Simulation summary

## Al1 N3 Sc4 (P63/mmc)
r²SCAN results
E_form: -1.73 eV/atom

## Mo3 Ti1 (Immm)
r²SCAN results
E_form: -0.13 eV/atom

## Cd4 S3 Te1 (I-42m)
r²SCAN results
E_form: -0.72 eV/atom

## Th2Ge (I4/mcm)
r²SCAN results
E_form: -0.64 eV/atom

## luzonite Ga3AlAs4 (P-43m)
r²SCAN results
E_form: -0.49 eV/atom

## Be2 Mg1 Te3 (Cc)
r²SCAN results
E_form: -0.62 eV/atom

## Ba2 Ga3 Ge1 (Fmmm)
r²SCAN results
E_form: -0.64 eV/atom

## Al3 In1 Sb4 (P-43m)
r²SCAN+rVV10 results
E_form: -0.22 eV/atom

## TlPbBi (Imm2)
r²SCAN results
E_form: 0.01 eV/atom

## In4BiAs3 (P-43m)
r²SCAN+rVV10 results
E_form: -0.24 eV/atom

## Al3 Mn1 (P63/mmc)
r²SCAN results
E_form: -0.09 eV/atom
experiment: Al3 Mn1 (phase not stated): formation enthalpy -15.3 kcal/mol (298 K)

## Zr2Ni2Si3 (C2/m)
r²SCAN results
E_form: -0.72 eV/atom

## Ca5Ga2As6 (Pbam)
r²SCAN results
E_form: -1.13 eV/atom

## Fe2 Pb1 Sc6 (Immm)
r²SCAN results
E_form: -0.18 eV/atom

## Ga4 O8 Si1 (C2/m)
r²SCAN results
E_form: -2.24 eV/atom

## cubic SrTiO3 (Pm-3m)
r²SCAN results
E_form: -3.45 eV/atom
experiment: formation enthalpy -398.9 kcal/mol, or -3.46 eV/atom